Simulation summary

HfS2, Ti substituting for Hf in a sheet, 11.1% Ti; vdW-DF2; computed maximum gap around the Fermi energy: 1.096 eV; computed energy separation between the highest filled and lowest empty states: 1.096 eV
LiAlP<sub>2</sub>S<sub>6</sub>, Te-on-P substitution (Te<sub>P</sub>) in a sheet, 1 in 8; hybrid DFT (HSE06); computed energy separation between the highest filled and lowest empty states: 1.267 eV; total spin magnetic moment of the cell: 1 μB; maximum atom-resolved spin moment: 0.287 μB
cubic MgAuSb (F-43m, No. 216); DFT (r2SCAN); volume per atom: 22.7 A^3/atom
Sc3Ni2Ga (P4/mmm), Mn substituting for Ni, 1 in 8; DFT (r2SCAN); density of states N(E) averaged over approximately E<sub>F</sub> ± 0.4 eV: 0.603 states/eV per atom
trigonal CdTiTeO<sub>6</sub> (P312, No. 149); DFT (r2SCAN); computed maximum gap around the Fermi energy: 2.634 eV; computed energy separation between the highest filled and lowest empty states: 2.634 eV
Sr2Cu (I4/mcm), (100) surface, 11.4 Å film; hybrid DFT (HSE06); computed energy band gap: 0.00 eV
tetragonal Cs<sub>2</sub>PbF<sub>2</sub>Cl<sub>2</sub>(100) surface (I4/mmm, No. 139), 12.2 Å film; r2SCAN+SOC; E<sub>vac</sub> − E<sub>VBM</sub>: 5.19 eV
LaBiO3 (P21/c); DFT (PBEsol); Voigt–Reuss–Hill shear modulus: 28.29 GPa; Young's modulus (Voigt–Reuss–Hill average): 73.70 GPa; polycrystalline Poisson's ratio ν (Hill average): 0.303; longitudinal sound speed in the polycrystalline material: 3.571 km s⁻¹; polycrystalline transverse sound velocity: 1.900 km s⁻¹